## ZrSe2Br2 (space group C2/m), neutral Se vacancy (site 2 of 2), 30-atom cell
evGW@r2SCAN results
computed widest gap near the Fermi level: 2.913 eV
computed gap between filled and empty levels: 2.913 eV

## AlIn₃N₄ (space group Pm)
r2SCANh results
computed widest gap near the Fermi level: 1.335 eV
computed gap between filled and empty levels: 1.335 eV

## HgP₂ (space group Pna2₁), point defect Cd(Hg), 6.25% Cd-doped
r2SCAN+rVV10 results
computed widest gap near the Fermi level: 1.458 eV
computed gap between filled and empty levels: 1.458 eV

## Al₂As₇Ga₄In (space group R3m)
r2SCAN+D3(BJ)-ATM results
computed widest gap near the Fermi level: 0.659 eV
computed gap between filled and empty levels: 0.659 eV

## Cd₅STe₅Zn (space group Pmm2)
HISS results
computed widest gap near the Fermi level: 1.810 eV
computed gap between filled and empty levels: 1.810 eV

## NaORb (space group P4/nmm), point defect v(Rb) (q = 0), simulation box of 24 atoms
mBEEF results
computed widest gap near the Fermi level: 2.944 eV
computed gap between filled and empty levels: 0.000 eV

## AlCa₃Na₃Sb₄ (space group P6₃mc)
DD-r2SCANH results
computed widest gap near the Fermi level: 1.280 eV
computed gap between filled and empty levels: 1.280 eV

## AlF₅Tl₂ (space group Cmcm), point defect Hg(Tl), 1 of 8 replaced
hybrid DFT (HSE06) results
computed widest gap near the Fermi level: 2.241 eV
computed gap between filled and empty levels: 1.597 eV
net spin moment of the cell: 1 μB
largest spin moment on one atom: 0.428 μB